r2SCAN+rVV10 run on clean Ta(110) surface, Pt atom (in C8H13Pt; bonded to 3 C, and to 4 Ta of the surface) of reacted Pt(MeCp)Me3 (split into C8H13Pt (on Ta) and CH3 (on Ta)), adsorbed at a surface density of 0.81 × 10¹⁴ per cm² (remark: other products may be lower) finished: minimum Pt–C bond length = 2.14 Å, maximum bond distance r_max(Pt–C) = 2.16 Å, smallest r(Pt–Ta) to a substrate atom = 2.65 Å, longest Pt–Ta bond length to the surface = 3.27 Å, vertical distance above the highest heavy atom of the adsorbate-free surface = 2.1 Å